First-principles data

According to r2SCAN+rVV10//rev-vdW-DF2, scission of surface-bound CHC(CH)O into surface-bound CHCO and CH on Ru(10-15) (remark: not checked against measurements) has a ΔE<sub>rxn</sub> (species adsorbed separately) of -0.62 eV.